Calculated properties

ZrMoN2(102) surface [Pnma] | DFT-r2SCAN | surface energy: 2.15 J m-2
Bi2SeS2(301) surface [Pnma] | DFT-r2SCAN | surface energy: 0.18 J m-2
LaAg2Bi2(101) surface [P4/nmm] | r2SCAN+rVV10 | surface energy: 0.53 J m-2
Pb2WO5 [C2/m], (310) surface | r2SCAN+rVV10 | surface energy: 0.48 J m-2
Ta2Ni3Ru3(0001) surface [P-6m2] | DFT-r2SCAN | surface energy: 2.55 J m-2
ThGe2(100) surface [Cmmm] | DFT-PBEsol | surface energy: 1.24 J m-2
HfZrCuSi4(150) surface [Cmcm] | DFT-r2SCAN | surface energy: 1.83 J m-2
full-Heusler Ni2NbGa(331) surface, spin-unpolarized | DFT-r2SCAN | surface energy: 2.05 J m-2
L11 PdAg(0001) surface | r2SCAN+rVV10 | surface energy: 1.59 J m-2
W4B3 [Pc], (001) surface | DFT-r2SCAN | surface energy: 2.95 J m-2
BiAu3(NO2)4(NO3)16(011) surface [P-1] | r2SCAN+rVV10 (remark: perhaps lowered by a distortion) | surface energy: 0.27 J m-2
Ca5PbGe2(001) surface [I4/mcm] | r2SCAN+rVV10 | surface energy: 1.03 J m-2
Rh2ZrGa(213) surface [I4/mmm] | DFT-r2SCAN | surface energy: 2.00 J m-2
LiTaTeO6(11-23) surface [R3] | DFT-PBEsol (remark: may be polar) | surface energy: 1.27 J m-2
AgSe2 [Pa-3], (511) surface | r2SCAN+rVV10 (remark: perhaps lowered by a distortion) | surface energy: 0.55 J m-2
Li2Fe3SbO8(10-10) surface [P63mc] | r2SCAN+U | surface energy: 0.86 J m-2